[r²SCAN with spin–orbit coupling] Sr₂CaAl₂As₄ in No. 12, electrons in the conduction band (remark: The undoped crystal's own electrons and holes change the coefficient by 10 μV/K or more up to 10¹⁸ per cm³ at 600 K and up to 10¹⁹ at 900 K, and the second set's often at heavier doping and lower temperature too. Those values hang on the gap, and on giving electrons and holes the same relaxation time. r2SCAN usually makes a gap too narrow. HSE06 gives these bands a gap of 0.78 eV): S (600 K, doping 1e+18 cm⁻³) = -462 μV K⁻¹, S (600 K, doping 1e+19 cm⁻³) = -305 μV K⁻¹, S (600 K, doping 1e+20 cm⁻³) = -140 μV K⁻¹, S (600 K, doping 1e+21 cm⁻³) = -49 μV K⁻¹
[HSE06 with spin–orbit coupling] Ca₂ZnN₂ in No. 139, free holes: S (600 K, doping 1e+18 cm⁻³) = 675 μV K⁻¹, S (600 K, doping 1e+19 cm⁻³) = 478 μV K⁻¹, S (600 K, doping 1e+20 cm⁻³) = 283 μV K⁻¹, S (600 K, doping 1e+21 cm⁻³) = 110 μV K⁻¹